First-principles data

We ran RPBE ΔSCF on r2SCAN+rVV10 geometries on a surface Ru atom (bonded to O and 9 Ru, and to Cl of the adsorbate; 1.1 Å below the adsorbate-free surface's top heavy atom; one of 2 alike) beside intact adsorbed WOCl4 on Ru(0001) with one hcp-bound O atom per four top-layer Ru atoms (2×2 periodicity) (coverage 0.99 per nm²) (remark: its lab check passed, but had no case like this; at best metastable, as a reacted form is lower) and found that its E_B(Ru 3d5/2) (E_F = 0, calibrated to one experimental line) is 280.13 eV and its Ru 3d5/2 binding energy shift relative to the substrate peak is 0.13 eV.